According to DFT (PBEsol), the band of the wag of SiH2 bonded to two Si (one mode per cell) at the reacting site before the step H* + H* → H2(g) (with both atoms from the first of two neighbouring top atoms that aren't dimerised (SiH-H and GeH-H); each site atom also has an outer H) on hydrogen-terminated Si(001) 2×1 surface (2.4 nm² cell) (remark: not checked against measurements) has an absolute IR intensity A per cell (E-field perpendicular to the surface) of 0.0 km/mol. At the r2SCAN+rVV10 level, the band of the C-C stretch of CH bonded to two C and Hf (mixed with the rock of CH3 bonded to N; skeletal bend at Hf bonded to five C, two N and O; the lower in wavenumber of 2 such; one mode per cell) at the reacting site before the step O-Hf(C5H5)(NMe2)2* → O-HfH(C5H5)(NMe2)* + MeN=CH2 (earlier: HfCp(NMe2)3 binds at O-H and loses NMe2 as HNMe2) on OH-terminated α-cristobalite SiO2(101) with 4.9 single Si-OH groups per nm² (1.6 nm² cell) (remark: not checked against measurements) shows an absolute IR intensity A per cell (E-field perpendicular to the surface) of 2.0 km/mol.